Computed values

rearranged form of fluorinated wurtzite ZnO(10-10), with F, after replacing 4.5 O per nm² by 2 F each, removal of one surface atom as ZnF2(g), 1.34 nm² cell by RPBE//r2SCAN+rVV10 (remark: not checked against measurements; a rebuilt layer, which a real surface needn't reach; an upper bound) -> removal energy of the most easily removed site found, with surface species providing any ligands 1.70 eV
amorphous In-Ga-Zn oxide (In:Ga:Zn = 4:1:1), O atom (bonded to 2 In and 1 Ga; 2.84 Å from the defect) at interstitial H (charge -1; as H on metal; nearest metals Zn at 1.7 Å, In at 1.8 Å, Ga at 2.8 Å, In at 3.3 Å and In at 3.4 Å) by DFT (r2SCAN) (remark: not checked against measurements; a learned potential made the glass; usually not the lowest form at this charge; without the cell's charged background, about 0.2 eV higher per unit of positive charge; with the core hole its sign may differ) -> O 1s binding energy shift in the initial-state approximation, relative to the O mean in the pristine film -0.20 eV, O 1s binding energy shift without final-state effects, relative to the same atom in the absence of the defect -0.09 eV
As-substituted zinc blende AlN (8.33% of anion sites), σ = 0, Al48N44As4 supercell by DFT (PBEsol) (remark: not checked against measurements) -> lattice parameter a 4.473 Å
NbSi2 (space group #180), vacancy-assisted Ge migration, occupying the Si lattice site, associated with a missing Si atom by PBEsol on r2SCAN geometries (remark: the same calculation in r2SCAN missed its lab check) -> activation energy of diffusion at a fixed vacancy concentration 0.67 eV
lone Br atom on unsupported graphene having a 21.8° tilt boundary of pentagon-heptagon defects, at the top of the permeation barrier by r2SCAN+rVV10 (remark: bonds of the sheet break open; within the noise) -> harmonic wavenumber of the guest with the sheet held still, 3rd highest mode, negative if imaginary -73 cm-1
reaction Ni(EtCp)* + H* → Ni* + EtCpH* on Ni/Si-terminated NiSi(010) (axes b < a < c), EtCpH: 1-ethylcyclopentadiene by optB88-vdW//rev-vdW-DF2 (remark: the same calculation in rev-vdW-DF2 missed its lab check; the surface itself rearranges; only an estimate, as no saddle converged) -> activation energy relative to the separately adsorbed reactants 1.87 eV
Ru(0001)-(2×2) with 0.25 ML of O in hcp sites, surface Ru atom (bonded to O and 9 Ru, and to Pt of the adsorbate; 1.1 Å below the adsorbate-free surface's top heavy atom; one of 3 alike) beside intact adsorbed Pt(MeCp)Me3, θ = 0.99 nm⁻² by PBEsol ΔSCF on r2SCAN+rVV10 geometries (remark: its lab check passed, but had no case like this; partly dissociated, with a bond stretched by over 18%) -> Ru 3d5/2 binding energy (referenced to the Fermi level, calibrated to one measured line) 280.10 eV, XPS chemical shift of Ru 3d5/2 from the substrate component 0.11 eV
MoSi2 (space group P6222), C40 structure, in shear on (0001) along [-12-10], other stresses relaxed by DFT (r2SCAN) (remark: treated as a metal, though r2SCAN gives it a small gap) -> ε⊥ (normal to the slip plane) at shear strain γ = 19.8% 2.3 %, ε⊥ (normal to the slip plane) at shear strain γ = 20.6% 2.6 %, ε⊥ (normal to the slip plane) at shear strain γ = 21% 2.7 %, ε⊥ (normal to the slip plane) at shear strain γ = 21.4% 2.9 %, ε⊥ (normal to the slip plane) at shear strain γ = 21.9% 2.7 %, ε⊥ (normal to the slip plane) at shear strain γ = 22.8% 2.8 %